DFT results

2H-WSe2, As atom occupying a W lattice site by r²SCAN+rVV10 => net atomic charge of As from Bader analysis, defect charge state 0 0.43 e, net atomic charge of As from Bader analysis, defect charge state -1 0.43 e